Calculated properties

compound	symmetry	theory	optical absorption edge at 1 μm⁻¹ (direct transitions only) [eV]	computed onset energy in excess of the band gap Eg [eV]	optical absorption edge at 10 μm⁻¹ (direct transitions only) [eV]	direct absorption coefficient at 589 nm [per μm]	ideal PCE at 0.5 μm absorber thickness (direct transitions only) [%]
orthorhombic Li3SbS3 (lithium thioantimonate(III))	Pna2_1	r2SCAN shifted to the HSE06 gap	3.28	0.15	3.43	0.00	2.3
trigonal Rb3Mn2SnCl9	P-3m1	r2SCAN+U+rVV10 shifted to the HSE06 gap	3.96	0.26	4.10	0.00	0.0
orthorhombic Be4H7Cl	Pmn2_1	r2SCAN shifted to the HSE06 gap	7.24	0.12	7.53	0.00	0.0
Ba2Ta2O7	C2/m	r2SCAN shifted to the HSE06 gap	6.24	0.54	6.64	0.00	0.0
Ba7Ti2Nb4O21	R-3m	r2SCAN shifted to the HSE06 gap	4.42	0.39	4.83	0.00	0.0
TlRhMo2O8	P-3m1	r2SCAN shifted to the HSE06 gap	3.56	0.13	3.56	0.00	1.0
CsNpNbO6	Imma	r2SCAN shifted to the HSE06 gap	3.80	0.56	4.06	0.00	0.3
SrCu(TeO3)2	C2/c	r2SCAN shifted to the HSE06 gap	3.79	0.00	3.80	0.00	0.2
CaMnOS	P63mc	r2SCAN shifted to the HSE06 gap	3.73	0.01	3.81	0.00	0.5
GdPS4	I41/acd	r2SCAN shifted to the HSE06 gap	3.36	0.07	3.92	0.00	1.9
monoclinic CaSbO2Br	P2_1/m	r2SCAN shifted to the HSE06 gap	4.74	0.55	5.00	0.00	0.0
Cu(SO2)2(PF6)2	Fdd2	r2SCAN shifted to the HSE06 gap	4.58	0.24	4.67	0.00	0.0
tetragonal Ba3Y2O5F2	I4/mmm	r2SCAN shifted to the HSE06 gap	5.55	0.33	6.36	0.00	0.0
hexagonal K6SrO4	P6_3mc	r2SCAN shifted to the HSE06 gap	3.66	0.31	4.04	0.00	0.8
rhombohedral TlY3O6	R-3	r2SCAN shifted to the HSE06 gap	4.12	0.44	4.50	0.00	0.0
triclinic SrMgFe(PO4)2	P-1	r2SCAN+U shifted to the HSE06 gap	4.07	0.05	7.17	0.00	0.0
triclinic CoF2·2H2O	P-1	r2SCAN+U+rVV10 shifted to the HSE06 gap	5.26	0.16	7.37	0.00	0.0
triclinic GaNpO4(OH)2	P-1	r2SCAN shifted to the HSE06 gap	3.30	0.34	4.08	0.00	2.3
monoclinic Sr2SiSe4	P2_1/m	r2SCAN+rVV10 shifted to the HSE06 gap	3.48	0.37	4.03	0.00	1.9
triclinic C18H18CoN4O6	P-1	r2SCAN+rVV10 shifted to the HSE06 gap	3.26	0.09	5.03	0.00	2.0
AlNbO4	C2/m	r2SCAN shifted to the HSE06 gap	5.01	0.49	5.64	0.00	0.0
rhombohedral KTl2UI6	R3	r2SCAN+U shifted to the HSE06 gap	3.04	0.06	3.30	0.00	3.4
CuAlCl4	P-42c	r2SCAN shifted to the HSE06 gap	4.72	0.23	5.96	0.00	0.0
monoclinic Rb2UO2F4	C2/m	r2SCAN shifted to the HSE06 gap + SOC	5.95	1.23	6.42	0.00	0.0
tetragonal Na2LiPS4	I-42m	r2SCAN shifted to the HSE06 gap	4.33	0.92	5.13	0.00	0.1
Cs4Bi2O5	Cm	r2SCAN+rVV10 shifted to the HSE06 gap	3.95	0.02	4.11	0.00	0.0
monoclinic AlAs3S5Cl4	P2_1/m	r2SCAN+rVV10 shifted to the HSE06 gap	3.43	0.30	3.76	0.00	1.7
triclinic C10H14N2O4S	P-1	r2SCAN+rVV10 shifted to the HSE06 gap	4.14	0.02	4.15	0.00	0.0
monoclinic Rb2Ba2UO6	C2/m	r2SCAN shifted to the HSE06 gap + SOC	4.35	0.53	5.31	0.00	0.0
SrGe3Cl8	Cm	r2SCAN+rVV10 shifted to the HSE06 gap	3.29	0.03	3.31	0.00	2.3
monoclinic Pb2ZnO2Br2	C2/m	r2SCAN+rVV10 shifted to the HSE06 gap	3.53	0.33	4.29	0.00	1.1
monoclinic Na2CuCoF6	P2_1/c	r2SCAN+U shifted to the HSE06 gap	3.61	0.38	4.06	0.00	0.8